Computed values

According to HSE06 (VASP, on relaxed structures), Ar migration along the Si⁰–Si³⁺–O path at a thick Si(001)/SiO2 interface (model F, entry 7, Si–Si bond length 2.35 Å, Si–O–Si bond angle 131°) has a formation energy relative to the atom in crystalline Si of -5.88 eV.

According to r2SCAN (VASP, free layers: 2, k points: 12, layers: 4), the O/Ir(111) system at an applied strain of +5% has a O adsorption energy at 1/4 ML of -2.31 eV and a O adsorption energy from 1/4 to 1/2 ML of -1.56 eV.

At the r2SCAN (VASP, on a learned potential's structure) level, Si diffusion via the O–Si⁴⁺–O path around site 8 of a rough SiO2/Si(001) interface (∠Si–O–Si = 128° and 133°, strain ε = +0.3%) shows a formation energy relative to the atom in crystalline Si of 2.64 eV.

At the hybrid DFT (HSE06) level, the O–Si(IV)–O migration pathway of lithium at the interface between Si(001) and SiO2 (structure B strained by -1.5%, around site 28, Si–O–Si bridges of 153° and 134°) shows a formation energy relative to the atom in crystalline Si of -0.73 eV and an energy change in the hop of -0.07 eV.

According to r2SCAN (VASP, unrelaxed), Ga replacing Si in atomic plane 2 of the interface between amorphous Ti0.50Si0.50 and Si (site 6, coordinated to 2 Ti and 4 Si, wide sample 3) has a segregation energy from the bulk of -0.91 eV and a shift of the electron barrier of 0.072 eV.

According to r2SCAN (VASP, on a learned potential's structure, cutoff ev: 450, mesh ang: 32, semicore: True), Rh Σ7(123) GB + S_i (site 1) has a segregation energy per defect of -1.73 eV.

At the ωB97M-V (PySCF) level, the insertion of BCl into H3C-SiH2CH3 shows a reaction energy of -245.63 kJ/mol.

At the kinetic Monte Carlo on BEEF-vdW (Quantum ESPRESSO) level, O/Co(0001) (100 L O2 at 250 K) shows an oxygen coverage of 0.33 ML.

At the HSE06 + SOC level, P replacing Si in atomic plane 1 of the interface between amorphous Ti0.50Si0.50 and Si (site 2, coordinated to 1 Ti and 4 Si, wide sample 9) shows a segregation energy from the bulk of -1.11 eV and a shift of the electron barrier of -0.103 eV.

According to r2SCAN (CP2K, on a learned potential's structure, mesh ang: 28, transmission mesh ang: 130), the Cu Σ13(510) GB with substitutional S at the small-volume site has a specific resistance of 0.434 fΩ m².

At the DFT (r2SCAN) level, boron replacing silicon at site 4 (surrounded by 3 Ti and 3 Si) in atomic plane 1 of sample 13 of an amorphous Ti0.50Si0.50 contact on silicon shows a volume added by the dopant of -20.0 Å³, an energy left once the dopant is taken out of -0.0092 eV and a volume change left once the dopant is taken out, in size of 11 Å³.

According to DFT (r2SCAN), the Sb-doped a-Ti0.50(Si,Ge)0.50/Si0.5Ge0.5 contact stack (sample 7, dopant substituted for Ge at site 3 of the amorphous film, local environment of 1 Ti and 3 Si) has a volume added by the dopant of 6.40 Å³, an energy left once the dopant is taken out of 0.00074 eV and a volume change left once the dopant is taken out, in size of 0.20 Å³.

At the BEEF-vdW (VASP, free layers: 2, k points: 12, layers: 4) level, oxygen on a monolayer of Fe on Cu(111) shows a O adsorption energy at 1/4 ML of -3.10 eV and a upright O vibration at 1/4 ML of 468 cm⁻¹.

According to the mean of r2SCAN and BEEF-vdW, O* on the Re(0001)-supported Al monolayer with +2% applied strain has a O adsorption energy at 1/4 ML of -4.64 eV, a O adsorption energy from 1/4 to 1/2 ML of -4.32 eV, a O adsorption energy from 1/2 to 1 ML of -4.87 eV, a upright O vibration at 1/4 ML of 474 cm⁻¹ and an energy of swapping the top two layers under oxygen of 1.2 eV/atom.

According to kinetic Monte Carlo on r2SCAN (our DFT code, runs: 64), O/Ru(0001) (3 L O2 at 300 K) has an oxygen coverage of 0.09 ML.

According to hybrid DFT (HSE06), Si hopping along Si³⁺-Ge(for Si³⁺)-O in amorphous SiO2 with an oxygen vacancy (entry 6: Si-Si 2.32 Å, Si-O-Si 155°) at -2.2% strain has a formation energy relative to the atom in crystalline Si of 3.39 eV, an energy change in the hop of -0.830 eV and a migration barrier of 1.14 eV.